{"formula": "Sr2CuZn2P3", "sg": "P63/mmc", "xc": "HSE06", "κph at 300 K along the most thermally conductive direction, from the BTE at the HSE06 level [W/(m K)]": 6.51}
{"formula": "tetragonal YNi2B2C", "sg": "I4/mmm, tetragonal", "xc": "G₀W₀@r2SCAN", "G0W0 electron lifetime at 2 eV [fs]": 7.0, "inelastic mean free path (IMFP) of 2 eV electrons from G₀W₀ [nm]": 4.5, "inelastic mean free path (IMFP) of 5 eV electrons from G₀W₀ [nm]": 1.4, "G0W0 hole lifetime at 2 eV [fs]": 6.5, "inelastic scattering length of holes at 2 eV in the G0W0 approximation [nm]": 1.24}
{"formula": "tetragonal VPt8", "sg": "I4/mmm, tetragonal", "xc": "r2SCAN", "shear modulus G [GPa]": 89, "Young's modulus E [GPa]": 239}
{"formula": "tetragonal Sc5SiTe4", "sg": "I4/m, tetragonal", "xc": "r2SCAN", "ρ [g/cm³]": 5.14, "energy relative to competing phases [meV per atom]": 23, "cohesive energy per atom [eV atom⁻¹]": 4.63, "total DOS at the Fermi energy [per eV per atom]": 0.43}
{"formula": "orthorhombic Ba4Au3Ga", "sg": "Pmm2, orthorhombic", "xc": "r2SCAN", "formation energy from the elements [eV atom⁻¹]": -0.68}
{"formula": "monoclinic NaGaW2O8", "sg": "P2/c, monoclinic", "xc": "perturbation theory (r2SCAN+U)", "electronic dielectric constant supplied to AMSET": 4.0}
{"formula": "tetragonal La4GeSe3", "sg": "I4/mmm, tetragonal", "xc": "r2SCAN", "V/N [Å3/atom]": 29.2}
{"formula": "MnSn(BO3)2", "sg": "R-3", "xc": "Meep, on r2SCAN with the gap of HSE06", "ER of the wire-grid polarizer (WGP) at 365 nm [dB]": 0.0, "transmittance of the wire-grid polariser at a wavelength of 365 nm [%]": 96}
{"formula": "rhombohedral Ag2ReCl6", "sg": "R-3, rhombohedral", "xc": "r2SCAN+rVV10", "ρ [g/cm³]": 5.04, "energy relative to competing phases [meV per atom]": -33, "cohesive energy per atom [eV atom⁻¹]": 3.26}
{"formula": "Li2MgHfS4", "sg": "I-4m2", "xc": "AMSET without the carriers' screening of phonons (r2SCAN's bands fitted to HSE06's, with spin-orbit coupling)", "AMSET electron drift mobility at T = 600 K [cm2/V·s]": 13, "AMSET power factor at 600 K and optimal electron doping [μW/(cm K²)]": 5.5, "AMSET-predicted Seebeck coefficient α at 600 K for 10¹⁹ cm⁻³ electron doping [uV/K]": -343, "zT_max (n-type, 600 K, assumed κ_lat)": 0.26, "electron drift mobility along the second-best axis at T = 600 K from AMSET [cm2/V·s]": 19, "inverse electron lifetime due to polar phonons in the impurity-free crystal at 600 K [per ps]": 363.3}
{"formula": "rhombohedral Nb3Mo3Al2", "sg": "R32, rhombohedral", "xc": "r2SCAN", "phonon-limited resistivity at 300 K along the most conductive direction (r2SCAN) [μΩ-cm]": 117.78, "ρ_max/ρ_min over crystal directions in r2SCAN": 1.01, "phonon contribution to the resistivity at 77 K (Ziman formula, r2SCAN meta-GGA) [μΩ-cm]": 17.08, "phonon-limited (1/ρ)(dρ/dT) at T = 300 K from r2SCAN [% per K]": 0.366, "electron transport lifetime τtr at 300 K (Drude model, r2SCAN) [fs]": 4.5, "r2SCAN plasma frequency [eV]": 3.03}
{"formula": "monoclinic SnSi2O6", "sg": "C2/c, monoclinic", "xc": "r2SCAN", "r2SCAN Boltzmann-transport lattice thermal conductivity κl along the best-conducting direction at 300 K [W/(m K)]": 16.37}